r²SCAN run on Ag4CuAl3 (P2/m), (110) surface, 12.3 Å film finished: electron work function = 4.5 eV
BEEF-vdW run on monoclinic NiS6Ta2 (#12), two-dimensional (2D) nanosheet, 2 layers thick finished: electron work function = 5.8 eV
GGA-PBEsol run on (110) tetragonal Ni2ScZn surface (#123), 4.4-Å-thick slab finished: electron work function = 4.0 eV
GGA-PBEsol run on (10-10) trigonal Ag2Pd7 surface (#162), 8.3-Å-thick slab finished: electron work function = 4.8 eV
r²SCAN run on CaS2Y, (110) surface slab, ~11 Å slab cut parallel to {100} of the cubic parent structure, with Sr occupying the outermost Ca sites (remark: doubtful) finished: electron work function = 1.6 eV
GGA-PBEsol run on (10-10) hexagonal Al3CuGe2Y3 surface (#189), 12.0-Å-thick slab finished: electron work function = 3.1 eV
GGA-PBEsol run on (110) tetragonal Cu2NbZr3 surface (#123), 9.3-Å-thick slab finished: electron work function = 4.0 eV
HSE06 run on (110) cubic GaLiSi surface (#216), 16.4-Å-thick slab finished: electron work function = 4.1 eV